Calculations on neutral antisite Y on the Ga sublattice (Y_Ga) in YSc₂GaN₄ [Pm] (32-atom cell, from the pure elements) with DFT-HSE06 yield a formation enthalpy of -2.70 eV.

Calculations on neutral antisite In on the Pd sublattice (In_Pd) in Y₂Rh₃PdIn₂ [P3m1] (32-atom cell, from the pure elements) with PET-OMat-S (machine-learned potential) yield a formation enthalpy of 0.57 eV.

Calculations on Mg₃HgTe₄ [P-43m] with DFT-HSE06 yield a vL (polycrystal) of 3.440 km/s, an isotropic aggregate VS of 1.705 km/s and a Debye temperature from elastic wave velocities of 175.8 K.

Calculations on HfZr3Cr2Mn6 [R3m] with DFT (LDA) yield a total magnetic moment per atom of 0.24 μ_B/atom.

Calculations on YHf₂Zr₃N₆ [C2/m] with DFT-r2SCAN yield a DOS near EF (about ±0.4 eV) of 0.293 states/eV per atom.

Calculations on a K dopant on a Sr site (K_Sr) (8-fold site) in Sr₂B₂S₅ [P1] (1 in 8) with DFT-HSE06 yield a substitution energy of 3.64 eV.

Calculations on a Fe dopant on a Ga site (Fe_Ga) in Hf₄AuGaN₂ [P-6m2] (1 in 4) with DFT-HSE06 yield a DOS near EF (about ±0.4 eV) of 0.292 states/eV per atom, a spin polarisation of the electronic states near the Fermi level of 2.45 %, a total magnetic moment per cell of 3.095 μ_B and a highest spin moment of any atom of 3.257 μ_B.

Calculations on Ti₇C₂N₅ [R-3m] with PET-OMat-S (machine-learned potential) yield a formation enthalpy of -1.54 eV/atom.